{"compound": "Au₂GaMg₃Y₃", "space_group": "P-62m, #189", "system": "(10-10) surface, 6.6 Å thick layer", "method": "HSE06", "remark": "doubtful: it includes the strain energy of another functional's geometry", "surface energy per unit area [J/m^2]": 1.31}
{"compound": "Ga₂HfNb₂", "space_group": "P4/mbm, #127", "method": "PBEsol", "C33 [GPa]": 261.3, "C44 [GPa]": 125.7, "VRH Poisson's ratio": 0.233, "longitudinal sound velocity v_l (polycrystalline) [km/s]": 5.578, "shear sound speed (polycrystalline) [km/s]": 3.291, "Debye temperature Θ_D from the average sound velocity [K]": 421.8}
{"compound": "Nb₃Rh₇", "space_group": "C2/m, #12", "method": "SevenNet-0 (machine-learned potential)", "incompressibility [GPa]": 231}
{"compound": "BiSb₅Sr₈", "space_group": "I-4, #82", "system": "neutral O at an interstitial site (Oᵢ), 28 atoms/cell", "method": "OFR2", "N(E) within ~0.4 eV of E_F [states/eV per atom]": 0.575}
{"compound": "Ge₂P₂Sr", "space_group": "R-3m, #166", "system": "ultrathin sheet, 1 layer thick", "method": "HSE06", "remark": "doubtful: it includes the strain energy of another functional's geometry", "formation energy from the elements [eV/atom]": -0.36}
{"compound": "Te₂Y", "space_group": "P4/nmm, #129", "method": "HSE06", "remark": "doubtful", "N(E) within ~0.4 eV of E_F [states/eV per atom]": 0.113}
{"compound": "AgGa₅Mg₄", "space_group": "P4/mmm, #123", "system": "(101) surface, 8.9 Å thick layer", "method": "PBEsol", "WF [eV]": 3.94}
{"compound": "CaCl₆CsMn", "space_group": "C2, #5", "method": "PBEsol", "net spin moment [Bohr magnetons per atom]": 0.44}